Simulation summary

| compound | symmetry | system | theory | remark | γ_surf [J m-2] |
|---|---|---|---|---|---|
| AlNiTa4 (221) surface | No. 125 | no spin | r²SCAN | - | 2.75 |
| MgSnN2 | Pna21 | (100) surface | r²SCAN | - | 1.78 |
| VHf15O32 (10-1) surface | No. 8 | - | r²SCAN | may be polar | 1.37 |
| InPt2Sc (110) surface | No. 225 | - | r²SCAN | - | 1.15 |
| Ca4Sb2S (211) surface | No. 122 | - | r2SCAN+rVV10 | - | 0.78 |
| Mg3Al4Ir(HPO4)4(PO4)4·8H2O (111) surface | No. 1 | - | r²SCAN | perhaps lowered by a distortion | 0.90 |
| Xe8F56PI7 (100) surface | No. 79 | - | r2SCAN+rVV10 | - | 0.21 |
| langasite-type CNGS (11-21) surface | - | - | r²SCAN | - | 1.12 |
| HfSrNaSbO6 (100) surface | No. 216 | - | r²SCAN | may be polar | 1.39 |
| SrH(OH) | P4/nmm | (101) surface | r²SCAN | - | 0.46 |
| LaGaTe2 | R-3m | (0001) surface | r²SCAN | may be polar | 0.54 |
| Ti3ZnN2 (10-12) surface | No. 194 | - | r²SCAN | - | 1.98 |
| tetracyanoethylene (100) surface | No. 14 | - | r2SCAN+rVV10 | - | 0.15 |
| Ga5CuO8 (100) surface | No. 216 | - | r²SCAN | - | 0.81 |
| LiNbO3-type magnesium titanate (10-14) surface | - | - | r²SCAN | - | 1.49 |
| BiTe2 | C2/m | (311) surface | r2SCAN+rVV10 | - | 0.38 |